With DFT (PBEsol), we obtain for CCr2PrSi2 (001) in #123 an electron work function of 2.6 eV.